First-principles data

According to hybrid DFT (HSE06), Bi1 S2 Zr1 (C2/c, monoclinic) has a calculated band gap with spin-orbit coupling of 0.00 eV.